Simulation summary

Formula & Case & Functional & Remark & Infrared intensity per cell for polarization perpendicular to the surface [km/mol] \\
\hline
hydroxylated α-cristobalite SiO$_{2}$(101) (single silanols, 4.9 OH/nm²) & band of the umbrella of CH3 bonded to N (6 modes per cell) at the reacting site after the step Zn-O-H* + Hf(NMe2)4 → Zn-O-Hf(NMe2)3* + HNMe2 (earlier: ZnMe2 binds at O-H and loses Me as CH4, then H2O replaces the grafted group's Me with OH, releasing CH4), 1.6 nm² cell & DFT (PBEsol) & not checked against measurements; the product may have lower forms & 1.9 \\